Q: What does DD-r²SCAN give for the oxygen–vacancy complex (O$_{\mathrm{C}}$–V$_{\mathrm{Si}}$) in 3C-silicon carbide (F$\bar{4}$3m) (most stable geometry for each charge state) (remark: the spin is unsure; not checked against measurements)?
A: The (0/1+) charge transition level above the VBM is 1.34 eV, the dε(+1/0)/dP, referenced to the VBM is -9 meV/GPa and the pressure coefficient of E$_C$ − ε(+1/0) is 7 meV/GPa.

Task: estimate the HSE06 result for the strontium–vacancy complex (Sr$_{\mathrm{Hf}}$–V$_{\mathrm{O}}$) in monoclinic hafnia (P2$_1$/c) (O site with 3 Hf ligands, mean bond length 2.08 Å, net spin moment 1 μB when the charge is -1 and 0 μB when it is -2).
Answer: (2−/1−) charge transition level above the VBM 4.95 eV and (2−/1−) charge transition level below the CBM 0.77 eV

Task: estimate the DD-r²SCAN result for an oxygen interstitial (O$_{\mathrm{i}}$) in ordered Hf$_{0.5}$Zr$_{0.5}$O$_2$ (Pc) (overall spin moment 0 μB when the defect charge is 0, 1 μB when it is -1) (remark: one charge is never the lowest (negative U)).
Answer: (1−/0) charge transition level above the VBM 3.11 eV and (1−/0) charge transition level below the CBM 3.22 eV

Task: estimate the r²SCAN+rVV10 with HSE06 band edges result for a palladium interstitial defect (Pd$_{\mathrm{i}}$) in ordered GeSe$_{0.75}$S$_{0.25}$ (P$\bar{1}$) (ordered phase of the alloy) (remark: a lower state may be missing; less sure for a partly filled d or f shell; a charge may not be stable).
Answer: (0/2+) charge transition level above the VBM 0.22 eV and (0/2+) charge transition level below the CBM 1.23 eV

Task: estimate the HISS result for hafnium at the germanium position (Hf$_{\mathrm{Ge}}$) in α-quartz germania (P3$_1$21) (overall spin moment 1 μB when the defect charge is +1, 0 μB when it is 0) (remark: this method missed its lab check).
Answer: (0/1+) charge transition level above the VBM 0.81 eV and (0/1+) charge transition level below the CBM 6.10 eV

Task: estimate the HSE06 result for germanium at the zinc position (Ge$_{\mathrm{Zn}}$) in ordered Mg$_{0.25}$Zn$_{0.75}$Se (P$\bar{4}$3m) (ordered phase of the alloy) (remark: a charge may not be stable; the host's gap may be too narrow).
Answer: (1+/2+) charge transition level above the VBM 1.20 eV, (1+/2+) charge transition level below the CBM 1.44 eV, (0/1+) charge transition level above the VBM 1.39 eV and (0/1+) charge transition level below the CBM 1.25 eV

Q: What does DD-RSH-CAM give for rhenium at the cadmium position (Re$_{\mathrm{Cd}}$) in wurtzite cadmium sulphide (remark: spin-orbit coupling matters here, and is left out; less sure for a partly filled d or f shell)?
A: The (2+/3+) charge transition level above the VBM is 0.71 eV, the (2+/3+) charge transition level below the CBM is 2.10 eV, the (1+/2+) charge transition level above the VBM is 1.25 eV, the (1+/2+) charge transition level below the CBM is 1.56 eV, the (0/1+) charge transition level above the VBM is 1.91 eV and the (0/1+) charge transition level below the CBM is 0.90 eV.

Q: What does HSE06 give for phosphorus at the silicon position (P$_{\mathrm{Si}}$) in disilicon dinitride oxide (Cmc2$_1$) (overall spin moment 1 μB when the defect charge is 0, 0 μB when it is -1) (remark: one charge is never the lowest (negative U); it has rearranged away from the named sites)?
A: The (1−/0) charge transition level above the VBM is 3.93 eV and the (1−/0) charge transition level below the CBM is 2.66 eV.

Q: What does r²SCAN give for C on O's site next to interstitial K in alpha-quartz SiO2 (P3221) (net spin 2 μB at charge +1 and 1 μB at charge 0, in a metastable form at charge +1) (remark: this method missed its lab check)?
A: The (0/1+) charge transition level above the VBM is 1.30 eV and the (0/1+) charge transition level below the CBM is 5.30 eV.

Task: estimate the DD-RSH-CAM result for Y on Mg's site in MgAl2O4 spinel (Fd-3m) (remark: a lower state may be missing; the host's gap may be too wide; the carriers may be the host's own; this method missed its lab check).
Answer: (1−/1+) charge transition level above the VBM 8.75 eV and (1−/1+) charge transition level below the CBM 0.49 eV

Q: What does HSE06 give for the calcium–nitrogen complex (Ca$_{\mathrm{Al}}$–N$_{\mathrm{O}}$) in α-aluminum oxide (R$\bar{3}$c) (most stable geometry for each charge state) (remark: its two charges lie on unlike sites or axes; not checked against measurements)?
A: The (1−/0) charge transition level above the VBM is 2.29 eV, the dε(0/-1)/dP, referenced to the VBM is 2 meV/GPa and the pressure coefficient of E$_C$ − ε(0/-1) is 49 meV/GPa.

Q: What does DD-RSH-CAM give for Li on Ge's site in diamond-cubic Ge (Fd-3m) (remark: an unsure finite-size correction; spin-orbit coupling matters here, and is left out; may be too deep; a charge may not be stable; this method missed its lab check)?
A: The (2−/1−) charge transition level above the VBM is 0.40 eV, the (2−/1−) charge transition level below the CBM is 0.31 eV, the (3−/2−) charge transition level above the VBM is 0.60 eV and the (3−/2−) charge transition level below the CBM is 0.11 eV.

Q: What does r²SCAN+rVV10 with HSE06 band edges give for W on Cd's site in Mg3CdTe4 (P-43m) (an ordered alloy) (remark: spin-orbit coupling matters here, and is left out; less sure for a partly filled d or f shell; the host's gap may be too narrow)?
A: The (1+/2+) charge transition level above the VBM is 0.99 eV, the (1+/2+) charge transition level below the CBM is 1.76 eV, the (1−/1+) charge transition level above the VBM is 2.05 eV and the (1−/1+) charge transition level below the CBM is 0.71 eV.

Q: What does HSE06 give for silver at the aluminum position (Ag$_{\mathrm{Al}}$) in zinc-blende aluminium phosphide (F$\bar{4}$3m) (remark: less sure for a partly filled d or f shell)?
A: The (0/1+) charge transition level above the VBM is 0.25 eV, the (0/1+) charge transition level below the CBM is 2.03 eV, the (1−/0) charge transition level above the VBM is 0.88 eV, the (1−/0) charge transition level below the CBM is 1.40 eV, the (2−/1−) charge transition level above the VBM is 1.39 eV and the (2−/1−) charge transition level below the CBM is 0.89 eV.

Task: estimate the HSE06 result for iridium at the titanium position (Ir$_{\mathrm{Ti}}$) in rhombohedral BTO (remark: spin-orbit coupling matters here, and is left out; less sure for a partly filled d or f shell; a charge may not be stable; the host's gap is unsure).
Answer: (3+/4+) charge transition level above the VBM 0.16 eV, (3+/4+) charge transition level below the CBM 3.99 eV, (0/1+) charge transition level above the VBM 1.86 eV, (0/1+) charge transition level below the CBM 2.29 eV, (1−/0) charge transition level above the VBM 1.98 eV and (1−/0) charge transition level below the CBM 2.17 eV

Task: estimate the DD-r²SCAN result for a rhodium interstitial defect (Rh$_{\mathrm{i}}$) in zinc-blende gallium(III) arsenide (F$\bar{4}$3m) (overall spin moment 1 μB when the defect charge is 0, 0 μB when it is -1).
Answer: (1−/0) charge transition level above the VBM 0.96 eV and (1−/0) charge transition level below the CBM 0.39 eV